the bond-breaking step N₂H₄* → NH₂NH* + hydrogen adatom on iridium (111) with a preadsorbed CO density of 7.8 nm⁻² (slab cell with a surface area of 1.03 nm²) was studied in harmonic transition-state theory on RPBE//rev-vdW-DF2 (remark: the layer rearranges into a higher form than its reference, and a lower one may exist; any barrier to entering the layer is left out), where its log10 of the reaction probability per collision from the gas (300 °C, if the layer doesn't block it) equals -11.2. Within harmonic transition-state theory on RPBE//rev-vdW-DF2, the reaction Al(CH3)3* → Al(CH3)2* + CH3* on Al-terminated RuAl(100) precovered with 14.9 F per nm² (1.07 nm² cell) (remark: the surface itself rearranges; any barrier to entering the layer is left out) is found to have a log10 of the reaction probability per collision from the gas (300 °C, if the layer doesn't block it) of -14.9. the reaction Ru(acac)2(CO)2* → Ru(acac)(CO)2* + acac* on Ru(0001) precovered with 7.5 O per nm² (1.59 nm² cell, acac: acetylacetonate) was studied in harmonic transition-state theory on RPBE//rev-vdW-DF2 (remark: any barrier to entering the layer is left out; only an estimate, as no saddle converged; may be too fast, as any rise to the separated fragments isn't counted), where its log10 of the reaction probability per collision from the gas (300 °C, if the layer doesn't block it) equals -29.7. the reaction WCl5* → WCl4* + Cl* on Si-terminated tetragonal WSi2(112) precovered with 4.8 CH3 per nm² (1.24 nm² cell) was studied in harmonic transition-state theory on r2SCAN+rVV10//rev-vdW-DF2 (remark: the same calculation in rev-vdW-DF2 missed its lab check on clean surfaces' barriers; the surface itself rearranges; the layer rearranges into a higher form than its reference, and a lower one may exist; getting through the layer probably has a higher barrier; may be too fast, as any rise to the separated fragments isn't counted), where its log10 of the reaction probability per collision from the gas (300 °C, if the layer doesn't block it) equals -8.0. Within harmonic transition-state theory on optB88-vdW//rev-vdW-DF2, the reaction HCOOH* → HCO* + OH* on Rh(211) precovered with 1.7 (Cp) per nm² (1.78 nm² cell) (remark: the same calculation in rev-vdW-DF2 missed its lab check on clean surfaces' barriers; the search may have missed a lower arrangement of the layer; any barrier to entering the layer is left out) is found to have a log10 of the reaction probability per collision from the gas (300 °C, if the layer doesn't block it) of -0.8. Within harmonic transition-state theory on r2SCAN+rVV10//rev-vdW-DF2, the conversion of adsorbed 1,3-cyclohexadiene into cyclo[CH₂CHCHCHCHCH]* and H* on Mo(110) precovered with 10.7 CO/nm² (1.12 nm² cell, chd: 1,3-cyclohexadiene) (remark: the same calculation in rev-vdW-DF2 missed its lab check on clean surfaces' barriers; any barrier to entering the layer is left out; may be too fast, as any rise to the separated fragments isn't counted) is found to have a log10 of the reaction probability per collision from the gas (300 °C, if the layer doesn't block it) of -0.2. Si₂H₆* → 2 SiH₃* at the Si-terminated tetragonal MoSi₂(112) surface covered beforehand by 19.4 Mo per square nanometre (slab cell with a surface area of 1.24 nm²) was studied in harmonic transition-state theory on RPBE//rev-vdW-DF2 (remark: the surface itself rearranges; the layer rearranges into a lower form than its reference; the path may rise further; only an estimate, as no saddle converged; further bonds break past the saddle), where its log10 of the reaction probability per collision from the gas (300 °C) equals 0.0. Within harmonic transition-state theory on rev-vdW-DF2, the reaction C2H2* → 2 CH* on Al-terminated θ-CuAl2(001) precovered with 5.5 N per nm² (slab cell with a surface area of 1.46 nm²) (remark: this method missed its lab check on clean surfaces' barriers; the barrier may be too high, as the path starts above the reactants' lowest state; the surface itself rearranges; the layer rearranges into a higher form than its reference, and a lower one may exist; any barrier to entering the layer is left out) is found to have a log10 of the reaction probability per collision from the gas (300 °C, if the layer doesn't block it) of 0.0. surface Al(C₂H₅)₃ splitting into Al(C₂H₅)₂ and C₂H₅, all adsorbed, on Al/Ni-terminated NiAl(110) precovered with 3.2 C₂H₅ per nm² (slab cell with a surface area of 0.94 nm²) was studied in harmonic transition-state theory on r2SCAN+rVV10//rev-vdW-DF2 (remark: the same calculation in rev-vdW-DF2 missed its lab check on clean surfaces' barriers; the saddle has no imaginary mode on a rigid slab; any barrier to entering the layer is left out; may be too fast, as any rise to the separated fragments isn't counted), where its log10 of the reaction probability per collision from the gas (300 °C, if the layer doesn't block it) equals 0.0. the reaction TiBr₄* → TiBr₃* + Br* on Al-terminated Al₃Ti(110) precovered with 7.1 CH₃ per nm² (slab cell with a surface area of 1.4 nm²) was studied in harmonic transition-state theory on optB88-vdW//rev-vdW-DF2 (remark: the same calculation in rev-vdW-DF2 missed its lab check on clean surfaces' barriers; the layer has a lower arrangement that the search missed; the search may have missed a lower arrangement of the layer; the layer is metastable; getting through the layer probably has a higher barrier; may be too fast, as any rise to the separated fragments isn't counted), where its log10 of the reaction probability per collision from the gas (300 °C, if the layer doesn't block it) equals -13.0. the reaction Si₂H₆* → SiH₃SiH₂* + H* on Si-terminated NbSi₂(10-12) precovered with 3.9 N(CH₃)₂ per nm² (slab cell with a surface area of 1.53 nm²) was studied in harmonic transition-state theory on r2SCAN+rVV10//rev-vdW-DF2 (remark: the same calculation in rev-vdW-DF2 missed its lab check on clean surfaces' barriers; the layer rearranges into a higher form than its reference, and a lower one may exist), where its log10 of the reaction probability per collision from the gas (300 °C, if the layer doesn't block it) equals -0.6. the reaction Pt(CH3)3(Cp)* → Pt(CH3)3* + (Cp)* on Si-terminated PtSi(011) (axes b < a < c) precovered with 5.7 Cl per nm² (slab cell with a surface area of 1.58 nm²) was studied in harmonic transition-state theory on RPBE//rev-vdW-DF2 (remark: the surface itself rearranges; the layer rearranges into a higher form than its reference, and a lower one may exist; DFT didn't follow the whole path; may be too fast, as any rise to the separated fragments isn't counted), where its log10 of the reaction probability per collision from the gas (300 °C, if the layer doesn't block it) equals -26.3. the reaction RhF6* → RhF5* + F* on Si-terminated MnP-type RhSi(011) (axes b < a < c) precovered with 7.6 CH3 per nm² (slab cell with a surface area of 1.58 nm²) was studied in harmonic transition-state theory on rev-vdW-DF2 (remark: this method missed its lab check on clean surfaces' barriers; the layer rearranges into a higher form than its reference, and a lower one may exist; the search may have missed a lower arrangement of the layer; any barrier to entering the layer is left out; may be too fast, as any rise to the separated fragments isn't counted), where its log10 of the reaction probability per collision from the gas (300 °C, if the layer doesn't block it) equals 0.0. the reaction Si2H6* → SiH3SiH2* + H* on Ru/Si-terminated CsCl-type RuSi(110) precovered with 13.4 O per nm² (0.97 nm² cell) was studied in harmonic transition-state theory on rev-vdW-DF2 (remark: this method missed its lab check on clean surfaces' barriers; the layer has a lower arrangement that the search missed; the saddle has no imaginary mode on a rigid slab; the surface itself rearranges; may include a further rebuilding of the surface; any barrier to entering the layer is left out; DFT didn't follow the whole path), where its log10 of the reaction probability per collision from the gas (300 °C, if the layer doesn't block it) equals -3.9. Si₂H₆* → SiH₃SiH₂* + H* on Si-terminated C54-TiSi₂(111) with 5.9 I/nm² preadsorbed (slab cell with a surface area of 1.36 nm²) was studied in harmonic transition-state theory on r2SCAN+rVV10//rev-vdW-DF2 (remark: the same calculation in rev-vdW-DF2 missed its lab check on clean surfaces' barriers; the layer has a lower arrangement that the search missed; the surface itself rearranges; the layer rearranges into a higher form than its reference, and a lower one may exist; any barrier to entering the layer is left out), where its log10 of the reaction probability per collision from the gas (300 °C, if the layer doesn't block it) equals -6.2. Ni(CO)₄* ⟶ Ni(CO)₃* + CO* on Ni/Si-terminated NiSi(111) with an I areal density of 4.3 atoms per nm² (slab cell with a surface area of 1.16 nm²) was studied in harmonic transition-state theory on RPBE//rev-vdW-DF2 (remark: may be too fast, as any rise to the separated fragments isn't counted), where its log10 of the reaction probability per collision from the gas (300 °C, if the layer doesn't block it) equals -26.8.